Computed values

Y2RuCoSi2 (P-4m2, no. 115), neutral cobalt on the yttrium site, 24 atoms per supercell; r2SCAN; DOS within ~0.4 eV of EF: 0.507 states/eV per atom; degree of spin polarisation around EF: -2.30 %; total spin magnetic moment of the cell: 2.052 μB; largest local magnetic moment (spin contribution): 2.060 μB
Sc3Ni7B2 (C2/m, no. 12), cobalt at the nickel position (site 3 of 3), 1 out of 21; rMS-RPBEl; DOS within ~0.4 eV of EF: 0.527 states/eV per atom
ThIrSi3 (I4mm, no. 107), neutral hydrogen interstitial, 25 atoms per supercell; PBEsol; DOS within ~0.4 eV of EF: 0.387 states/eV per atom
beta-Mn-type Mo3Al2C, indium at the aluminum position, 1 out of 8; OFR2; DOS within ~0.4 eV of EF: 0.656 states/eV per atom
Y4SiSb2 (I-42d), Pb substituting for Sb, 1 in 8; HSEsol; DOS within ~0.4 eV of EF: 0.668 states/eV per atom
Pd2Ag7 (P-62m, no. 189); PBEsol; DOS within ~0.4 eV of EF: 0.313 states/eV per atom
hexagonal MgB2, niobium at the magnesium position, 12.5% Nb-doped; LDA; DOS within ~0.4 eV of EF: 0.282 states/eV per atom
TaNb6Ru7 (P-1, no. 2), tungsten at the niobium position (8-fold site), 1 out of 12; rev-vdW-DF2; DOS within ~0.4 eV of EF: 0.648 states/eV per atom
Mn5CuGe2 (Amm2); r2SCAN; DOS within ~0.4 eV of EF: 0.547 states/eV per atom; degree of spin polarisation around EF: -7.79 %; largest local magnetic moment (spin contribution): 3.507 μB; ΔE_mix vs. P63/mmc Mn3Ge and P63/mmc Cu3Ge: 11.44 meV per atom
1T-NbS2 (P-3m1, no. 164), platinum at the niobium position, 1 out of 9; HSE06+D3(BJ); DOS within ~0.4 eV of EF: 0.328 states/eV per atom
TiTa2Mo6 (P-31m, no. 162); r2SCAN; DOS within ~0.4 eV of EF: 0.676 states/eV per atom
Ta2WMoN4 (P2/m), Bi substituting for Ta (site 2 of 2), 1 in 8; MS-B86bl; DOS within ~0.4 eV of EF: 0.384 states/eV per atom
Hf2Zn3Ga (Fmmm), In substituting for Zn (site 2 of 2), 1 in 18; vdW-DF3-opt1; DOS within ~0.4 eV of EF: 0.431 states/eV per atom
CoIrSb2O8 (P-1, no. 2); TM; DOS within ~0.4 eV of EF: 0.450 states/eV per atom
PtGaSi (P4/nmm, no. 129), neutral silicon on the gallium site, 24 atoms per supercell; HSE06; DOS within ~0.4 eV of EF: 0.249 states/eV per atom
CeTe2 (P4/nmm, no. 129), neutral tellurium vacancy (5-fold site), 24 atoms per supercell; PBEsol; DOS within ~0.4 eV of EF: 2.953 states/eV per atom; degree of spin polarisation around EF: 77.04 %; total spin magnetic moment of the cell: 8.889 μB; largest local magnetic moment (spin contribution): 0.983 μB
inverse spinel Fe3O4, silicon at the oxygen position, 12.5% Si-doped; MS1; DOS within ~0.4 eV of EF: 0.453 states/eV per atom; degree of spin polarisation around EF: -77.09 %; total spin magnetic moment of the cell: 18 μB; largest local magnetic moment (spin contribution): 3.930 μB
TaWO4 (Cm, no. 8); TASK (remark: doubtful: the average over energy may be far from the value at the Fermi level itself, and can even change the other way); DOS within ~0.4 eV of EF: 0.332 states/eV per atom
Y3AlC3 (Pmma, no. 51), cadmium at the aluminum position, 1 out of 4; PBEsol; DOS within ~0.4 eV of EF: 0.320 states/eV per atom
Heusler Rh2CuSn (Fm-3m, no. 225), platinum at the rhodium position, 1 out of 16; r2SCAN; DOS within ~0.4 eV of EF: 0.375 states/eV per atom
Pd2Ni2AgIn5 (P3m1, no. 156), neutral indium vacancy (site 4 of 5), 30 atoms per supercell; LDA; DOS within ~0.4 eV of EF: 0.459 states/eV per atom
Y3LuAs2SbBi (Pm); BEEF-vdW; DOS within ~0.4 eV of EF: 0.175 states/eV per atom
Ba2Al7Ge (P-4m2, no. 115), neutral carbon interstitial, 40 atoms per supercell; r²SCAN+SOC; DOS within ~0.4 eV of EF: 0.256 states/eV per atom
Y4PtAl3 (Pmm2, no. 25); rev-vdW-DF2; DOS within ~0.4 eV of EF: 0.882 states/eV per atom